DFT results

Q: What does r²SCAN give for KCuPO4 (Cmce, #64)?
A: The formation energy is -2.01 eV per atom.

Q: What does r²SCAN give for Ba3SrTa2O9 (P63/mmc, #194)?
A: The formation energy is -3.26 eV per atom.

Q: What does r2SCAN+rVV10 give for GeOSe (P21/c, #14)?
A: The formation energy is -1.00 eV per atom.

Q: What does r2SCAN+U give for SrMn3(PO4)3 (Imma, #74)?
A: The formation energy is -2.61 eV per atom.

Q: What does r²SCAN give for orthorhombic perovskite LaTmO3?
A: The formation energy is -3.85 eV per atom.

Task: estimate the r2SCAN+rVV10 result for Cs4Bi2CdCl12 (R-3m, #166).
Answer: formation energy -1.82 eV per atom

Task: estimate the r2SCAN+rVV10 result for AgCuCdGeSe4 (I-4, #82).
Answer: formation energy -0.37 eV per atom

Q: What does r2SCAN+rVV10 give for SrBiF6 (R-3m, #166)?
A: The formation energy is -2.93 eV per atom.